First-principles data

* TaNbW2 (C2/m), C2/m order with 67% unlike pairs: DFT-PBE V/N 17.1 Å^3/atom